crystal	space group	case	experimental value	method	remark	result
ZnGeF6	Fm-3m	-	-	DFT-r2SCAN	-	bulk modulus 100 GPa
DyAsTe	Pnma	-	-	DFT-r2SCAN	4f moments left out	magnetic moment 0.00 μB/atom
coesite (SiO₂)	C2/c, #15	-	SiO2 (amorphous): band gap = 8.9 eV (approximate)	DD-RSH-CAM	-	computed band gap 10.51 eV
orthorhombic ordered CdSe₀.₇₅S₀.₂₅	Pmn2₁, #31	H at an interstitial site	-	a hydrogen-like model (on r2SCAN's band mass)	a hydrogen-like estimate	defect's donor level, below the conduction-band bottom 0.02 eV; defect's deepest level, from the nearer band edge 0.02 eV